Computed values

Formula, Case, Theory, Remark, Core-level Mg 2p3/2 binding-energy shift (relative to the substrate's own line) [eV], Initial-state part of the Mg 2p3/2 shift (relative to the substrate's own line) [eV], Final-state (screening) part of the Mg 2p3/2 shift (relative to the substrate's own line) [eV]
"fluorinated MgO(111), with 13.1 bridging F per nm²", surface Mg atom (bonded to 3 F and 3 O; 1.0 Å below the surface's top heavy atom; one of 12 alike), r2SCAN ΔSCF on r2SCAN+rVV10 geometries, "its lab check passed, but had no case like this", 0.75, 0.31, 0.44